DFT results

At the DFT-PBEsol level, NbTiSi4 (C2/m) shows a near-Fermi-level density of states (DOS, window half-width ≈ 0.2 eV) of 0.526 states/eV per atom, an isotropically averaged Drude plasma energy of 5.187 eV and a bulk resistivity × MFP, directional mean of 10.78 10⁻¹⁶ Ω m².
According to HISS, cubic Ag1 Ti3 (Pm-3n, no. 223) (-3% biaxial (001) strain at constant perpendicular cell length) has a near-Fermi-level density of states (DOS, window half-width ≈ 0.2 eV) of 0.636 states/eV per atom, a strain energy of 30.64 meV/atom and a mean in-plane stress σ∥ (positive = tensile) of -10.97 GPa.
According to DFT-r2SCAN, tetragonal Ca1 N1 Pd1 (P4_2/mmc, no. 131) (using the CaNiN cell parameters) has a near-Fermi-level density of states (DOS, window half-width ≈ 0.2 eV) of 0.277 states/eV per atom, an isotropically averaged Drude plasma energy of 5.077 eV, a free-carrier plasma energy in the ab plane of 6.175 eV, a bulk resistivity × MFP, directional mean of 14.17 10⁻¹⁶ Ω m² and a basal-plane resistivity scaling figure of merit (ρ0λ) of 9.596 10⁻¹⁶ Ω m².
According to DFT-PBEsol, tetragonal Ga1 Mn1 Pt2 (P4/mmm, no. 123) (remark: not the ground state) has a near-Fermi-level density of states (DOS, window half-width ≈ 0.2 eV) of 0.278 states/eV per atom, a mean Fermi speed of 4.636 10⁵ m/s, a spin polarization P close to the Fermi level of -65.60 %, a GH of 86.51 GPa, a Young's modulus (Voigt–Reuss–Hill average) of 227.8 GPa and a C11 of 293.1 GPa.
According to TASK, rhombohedral Ba2 Cu1 Mg1 (R3m, no. 160) has a near-Fermi-level density of states (DOS, window half-width ≈ 0.2 eV) of 0.826 states/eV per atom and a mean Fermi speed of 3.865 10⁵ m/s.
At the DFT (LDA) level, tetragonal Ga2 Pt1 V1 (P4/mmm, no. 123) shows a near-Fermi-level density of states (DOS, window half-width ≈ 0.2 eV) of 0.638 states/eV per atom and a mean Fermi speed of 3.515 10⁵ m/s.
At the DFT-PBEsol level, hexagonal Ag3 Au2 Mg3 (P-62m, no. 189) shows a near-Fermi-level density of states (DOS, window half-width ≈ 0.2 eV) of 0.293 states/eV per atom, a GH of 32.62 GPa, a Young's modulus (Voigt–Reuss–Hill average) of 86.79 GPa, a C11 of 143.9 GPa, a C12 of 74.01 GPa and a C13 of 67.33 GPa.
At the DFT (LDA) level, YZr2Rh (P4mm) shows a near-Fermi-level density of states (DOS, window half-width ≈ 0.2 eV) of 1.251 states/eV per atom and a mean Fermi speed of 2.615 10⁵ m/s.
At the TPSS level, TiNb3 (Fm-3m) shows a near-Fermi-level density of states (DOS, window half-width ≈ 0.2 eV) of 1.766 states/eV per atom and a mean Fermi speed of 4.103 10⁵ m/s.
According to SCAN, trigonal Ga3 Sb1 Te2 (P-3m1, no. 164) has a near-Fermi-level density of states (DOS, window half-width ≈ 0.2 eV) of 0.355 states/eV per atom.
According to DFT-HSE06, tetragonal As1 La2 Te1 (P4/mmm, no. 123) has a near-Fermi-level density of states (DOS, window half-width ≈ 0.2 eV) of 0.297 states/eV per atom and a mean Fermi speed of 8.833 10⁵ m/s.
At the PBEsol+D3 level, tetragonal Al4 Ba2 Si3 Sn1 (P-4m2, no. 115) shows a near-Fermi-level density of states (DOS, window half-width ≈ 0.2 eV) of 0.372 states/eV per atom.